Calculated properties

We ran r2SCAN molecular dynamics on the recoil ejection of Cu from the surface of clean (111) surface of copper (outermost Cu atom (9 Cu–Cu bonds to the surface) given a recoil energy of 5.187 eV along the outward normal, 0.66 nm² cell, 0 K, single trajectory) (remark: may be off, as the trajectory didn't conserve energy well) and found that its rise of the Cu (at 132.1 fs) is 3.58 Å and its rise of the Cu (at 167.97 fs) is 4.07 Å.